Computed values

crystal; space group; case; functional; result
monoclinic ordered Cd0.25Zn0.75Te; Cm; (010)-oriented surface, 4.4 Å thick layer; CHGNet 0.3.0+D3(BJ) (machine-learned potential); surface energy σ 0.3 J/m²
tetragonal Nb3Se2; I4/mmm; 2D form, 3-layer slab; r²SCAN+D3(BJ); average DOS within approximately ±0.2 eV of the Fermi level 0.363 states/eV per atom